## 2H-WSe2 (P63/mmc), Nb on W's site, 2H polytype, at the measured lattice, charge -1
r2SCAN results
Bader charge of Se (mean over 6 atoms 2.6 Å from the defect's centre): -0.62 e
Bader charge of W (mean over 6 atoms 3.3 Å from the defect's centre): 1.05 e
Bader charge of Se (mean over 3 atoms 4.1 Å from the defect's centre): -0.56 e